With PET-MAD-S 1.6 (machine-learned potential), we obtain for YKPo₂ (space group P6₃/mmc, hexagonal) a lowest optical phonon at the zone centre (negative if imaginary) of 24.22 cm⁻¹.

Calculations on PbCl₄ (lead tetrachloride) (space group I4̄2m, tetragonal) with PET-OMat-S+D3(BJ) (machine-learned potential) yield a lowest optical phonon at the zone centre (negative if imaginary) of 47.82 cm⁻¹.

Calculations on hexagonal WSi2 (space group P6422) with DFT (r2SCAN) yield a lowest optical phonon at the zone centre (negative if imaginary) of 161.3 cm⁻¹.

With r²SCAN+D3(BJ), we obtain for HfTeSe (space group C2/m, monoclinic) a lowest optical phonon at the zone centre (negative if imaginary) of 57.02 cm⁻¹.

With DFT (r2SCAN), we obtain for Al₄IrCuTa₄ (space group Amm2, orthorhombic) a lowest optical phonon at the zone centre (negative if imaginary) of 88.59 cm⁻¹.

Calculations on Al₃In₄P₆Sb (space group Cm, monoclinic) (+1.5% shear deformation between [001] and [010]) with PET-OMAD-S (machine-learned potential) yield a lowest optical phonon at the zone centre (negative if imaginary) of 49.21 cm⁻¹.

With PET-OMat-S+D3(BJ) (machine-learned potential), we obtain for MgCsSb (space group P4/nmm, tetragonal) a lowest optical phonon at the zone centre (negative if imaginary) of 53.75 cm⁻¹, a mean lattice thermal conductivity at 300 K of 2.214 W/(m K), a lattice thermal conductivity across the c axis at 300 K of 2.851 W/(m K), a lattice thermal conductivity along the c axis at 300 K of 0.942 W/(m K) and a mean lattice thermal conductivity at 300 K with a single isotope of each element of 2.248 W/(m K).

Calculations on SnSi₃ (space group P3m1, trigonal) with DFT (r2SCAN) yield a lowest optical phonon at the zone centre (negative if imaginary) of 41.97 cm⁻¹.